Computed values

Q: What does RPBE at r²SCAN's lattice give for nitrogen on the oxygen site neighboring a vacant oxygen site in romarchite (OSn) (charge state +1, C1 symmetry)?
A: The mean distance from N to 2 Sn neighbours (for the defect's N) is 2.158 Å.